Crystal & Symmetry & Case & Theory & Remark & Result \\
\hline
YHOSe & P21/m & - & PBEsol & - & static dielectric constant ε_0 14 \\
PtCu2Ru3Zr3Sc3 & Imm2 & - & r2SCAN & - & bulk modulus K 150 GPa \\
AgCu2Ga & P-6m2 & - & mBEEF & - & volume per atom 14 Å^3/atom \\
Hf2CO & I41/amd & - & TM & - & DOS within ~0.2 eV of E_F 0.293 states/eV per atom \\
In4B2As3Sb3 & P3m1 & - & PBEsol & - & elastic modulus C33 121.7 GPa; elastic modulus C44 19.40 GPa; ν_VRH 0.379; H_V (empirical estimate) 2.135 GPa; longitudinal acoustic velocity (polycrystalline average) 3.573 km s⁻¹; polycrystalline transverse sound velocity 1.578 km s⁻¹ \\
CdZn2S2Se & P3m1 & - & N12 & - & calculated energy band gap 0.0 eV \\
MgAg2Te2 & P-3m1 & - & PET-OMAD-S (machine-learned potential) & - & bulk modulus K 54 GPa \\
Bi4AlIn3 & Pm & - & WC & - & DOS within ~0.2 eV of E_F 0.053 states/eV per atom \\
PtMnF6 & R-3 & +3% uniaxial strain along [11-20] & r2SCAN & - & Γ-point frequency of the computational cell's topmost phonon branch 586.9 1/cm; maximum atom-resolved spin moment 4.243 μB; E_strain 0.897 meV atom⁻¹; applied uniaxial stress (σ > 0 for tension) 0.712 GPa \\
Hg3La2Sr & P4/mmm & +1.5% shear strain between [100] and [001] & PET-MAD-S 1.6 (machine-learned potential) & - & lowest Γ-point phonon frequency excluding acoustic modes (imaginary reported as negative) 38.29 1/cm \\
Mg2TiSe4 & Fd-3m & at 1.5 GPa & PBEsol & without LO-TO splitting & highest-frequency Γ mode without LO–TO splitting 335 1/cm \\
Sc2S2Se & Immm & +1% uniaxial strain along [001] & mBJ & - & calculated minimum direct band gap 2.120 eV \\